crystal  symmetry  case  theory  me* [mₑ]
CsSrCl3  Cm  -0.75% uniaxial strain along [100]  PBEsol  0.41